transition-state theory on r2SCAN+rVV10 gives an isolated In adatom on Mo(211) (remark: this method missed its lab check on barriers; the slab's magnetism may be an artefact) a rate per path of hopping in the easiest direction (25 °C) of 3.3e+07 s⁻¹, a rate per path of hopping in the easiest direction (100 °C) of 3e+08 s⁻¹, a rate per path of hopping in the easiest direction (250 °C) of 3.6e+09 s⁻¹ and a rate per path of hopping in the easiest direction (400 °C) of 1.4e+10 s⁻¹. transition-state theory on PBEsol with r2SCAN+rVV10's prefactor gives a lone Al adatom on an octahedrally coordinated (1T) PtSe₂ monolayer (remark: the same calculation in r2SCAN+rVV10 missed its lab check on barriers) a rate per path of hopping in the easiest direction (25 °C) of 4.4e+06 s⁻¹, a rate per path of hopping in the easiest direction (100 °C) of 7.4e+07 s⁻¹, a rate per path of hopping in the easiest direction (250 °C) of 1.9e+09 s⁻¹ and a rate per path of hopping in the easiest direction (400 °C) of 1.1e+10 s⁻¹. transition-state theory on r2SCAN+rVV10 gives an isolated Cr atom on TiN(111) capped with a complete layer of O on the lattice sites of the next N layer (remark: this method missed its lab check on barriers; an idealized termination) a rate per path of hopping in the easiest direction (25 °C) of 2.6e+09 s⁻¹, a rate per path of hopping in the easiest direction (100 °C) of 1e+10 s⁻¹ and a rate per path of hopping in the easiest direction (250 °C) of 4.7e+10 s⁻¹. transition-state theory on PBEsol with r2SCAN+rVV10's prefactor gives a single Zn adatom on Si(100)-(2×1), with one OH and one H on each dimer, and every OH on the same side of the row (remark: the same calculation in r2SCAN+rVV10 missed its lab check on barriers; the adatom is only metastable, as it can react with the surface; the search for paths was incomplete; a saddle lies slightly off the traced path) a rate per path of hopping in the easiest direction (25 °C) of 4.8e+09 s⁻¹, a rate per path of hopping in the easiest direction (100 °C) of 2.2e+10 s⁻¹, a rate per path of hopping in the easiest direction (250 °C) of 1.2e+11 s⁻¹ and a rate per path of hopping in the easiest direction (400 °C) of 3.2e+11 s⁻¹.